Formula; System; Theory; Remark; Result
bare Pd(111) surface; ordered monolayer of the thiol C10H5F17S (R-SH → RS* + ½ H2, R = 1H,1H,2H,2H-perfluorodecyl), grafting density 3.81 molecules/nm², 1 per simulation cell; rev-vdW-DF2; "this kind of calculation missed its lab check; r2SCAN+rVV10's magnetism here may be an artefact; such changes were mostly too negative"; work function change upon coating 0.10 eV
bare (10-10)-oriented AlN surface; ordered monolayer of the amine C10H6F17N (R-NH2 → RNH2*, R = 1H,1H,2H,2H-perfluorodecyl), grafting density 2.16 molecules/nm², 1 per simulation cell; r2SCAN+rVV10 on rev-vdW-DF2 geometries; "this kind of calculation missed its lab check; such changes were mostly too negative; protons moved, so the layer isn't quite the equation's product"; coating-induced vacuum level shift without band bending -0.86 eV
bare Ir(111) surface; ordered monolayer of the thiol C7H8S (R-SH → RS* + ½ H2, R = benzyl), grafting density 4.49 molecules/nm², 2 per simulation cell; rev-vdW-DF2; "this kind of calculation missed its lab check; such changes were mostly too negative"; work function change upon coating -2.03 eV
clean (001) surface of monoclinic WO3; ordered monolayer of the thiol C7H8S (R-SH → RS* + H*, R = benzyl, H* on a surface anion), grafting density 1.84 molecules/nm², 1 per simulation cell; BEEF-vdW on rev-vdW-DF2 geometries; "this kind of calculation missed its lab check; such changes were mostly too negative; protons moved, so the layer isn't quite the equation's product"; coating-induced vacuum level shift without band bending -1.25 eV